Compound  Symmetry  System  Functional  Remark  Result
Nb3B4  C2/m  -  r²SCAN  -  cell parameter a 4.560 Å; length of lattice vector b 14.10 Å; c 3.145 Å
CaScCu2Ge2  P-3m1  (11-20) surface, 4.2 Å film  HSE03  doubtful: it includes the strain energy of another functional's geometry  E_surf 1.25 J m-2
Nb8Mo  I4/mmm  -  r²SCAN  -  cell volume per atom 17.7 Å³/atom
MgCd3Zn2S6  P31m  (10-10) surface, 12.0 Å film  HSE12  -  calculated band gap 3.48 eV
VMo4GeSi2  I4/mcm  (101) surface, 10.8 Å film  HSEsol  -  work function Φ 4.40 eV
theta-CuGa2 (001) surface  -  5.8 Å thick  v2-sregTM  -  electronic DOS in a window of about ±0.2 eV centered on the Fermi energy 0.495 states/eV per atom
tetragonal iron disilicide  -  Be_Si, 1-in-16 replacement  GGA-PBEsol  -  electronic DOS in a window of about ±0.4 eV centered on the Fermi energy 0.323 states/eV per atom
chromium dinitride (CrN2)  P-6m2  (11-20) facet, 5.4 Å thick  MACE-MPA-0+D3(BJ) (machine-learned potential)  -  E_surf 2.73 J m-2
rhombohedral elemental antimony  -  Mg_Sb, 1-in-32 replacement  vdW-DF-C09  doubtful: it includes the strain energy of another functional's geometry  substitution energy E_sub 0.04 eV
BaV2O6  P21/c  -  MACE-MPA-0 (machine-learned potential)  -  cell volume per atom 14.1 Å³/atom
V2Cr3MoMn6  I4mm  -  RPA@PBEsol  doubtful: it includes the strain energy of another functional's geometry  E_form -0.03 eV atom⁻¹
YHBrI  P63mc  -  HISS  -  calculated E_g^dir 4.715 eV; reciprocal of the direction-averaged inverse hole effective mass 0.948 m0
Ti5In (010) surface  Amm2  4.4 Å thick  r²SCAN  -  average distance from each atom to its closest neighbor 2.656 Å; slab thickness d between the centres of the outermost atoms 3.276 Å; shortest interatomic distance 2.410 Å
rhombohedral LaAlO3  R-3c  Ta substituting for La, 1 in 8  GGA-PBEsol  doubtful  highest spin magnetic moment among all atomic sites 0.731 μ_B
Au3F8  P21/c  -  OFR2  -  electronic DOS in a window of about ±0.4 eV centered on the Fermi energy 0.259 states/eV per atom
Zr2Ti2C3N (11-20) surface  R-3m  7.9 Å thick  PET-OMAD-S (machine-learned potential)  -  E_surf 3.21 J m-2
MgYCuP2  P3m1  -  PET-OMat-S (machine-learned potential)  -  bulk modulus 67 GPa
AuAgCu2  Pmmm  Cu_Ag⁰, 32-atom supercell  HSE  -  electronic DOS in a window of about ±0.4 eV centered on the Fermi energy 0.222 states/eV per atom
Ca2Rh3P  R-3m  Ni substituting for Rh, 1 in 12  r²SCAN  -  electronic DOS in a window of about ±0.4 eV centered on the Fermi energy 0.454 states/eV per atom
Rh4Ni  R-3m  -  r²SCAN  -  magnetic moment per atom 0.24 μB/atom
BaBe2ZnB2O6F2  P-3  N_O, 5.56% N doping  N12  -  total magnetization of the cell 1 μ_B; highest spin magnetic moment among all atomic sites 0.597 μ_B
Hf2MoPd  Fm-3m  -  PET-MAD-S 1.6 (machine-learned potential)  -  E_form -0.44 eV atom⁻¹
NpAsS  P4/nmm  (100) surface, 5.7 Å film  GGA-PBEsol  -  electronic DOS in a window of about ±0.2 eV centered on the Fermi energy 2.135 states/eV per atom; spin polarization ratio near the Fermi energy 95.67 %; highest spin magnetic moment among all atomic sites 3.213 μ_B
Mg2ZnN2  I4/mmm  (100) surface, 7.8 Å film  r²SCAN  doubtful  work function Φ 3.81 eV